Simulation summary

| Formula | Symmetry | Method | Electrons per atom (filled shells, Tl 6s) | Band centre from the valence band top (filled shells, Tl 6s) [eV] | Electrons per atom (filled shells, Tl 6p) | Band centre from the valence band top (filled shells, Tl 6p) [eV] | Electrons per atom (filled shells, Ag 4d) | Band centre from the valence band top (filled shells, Ag 4d) [eV] |
|---|---|---|---|---|---|---|---|---|
| TlAg(CO3)2 | R-3 | r²SCAN | 0.8 | -6.95 | 0.8 | -6.17 | 9.9 | -1.07 |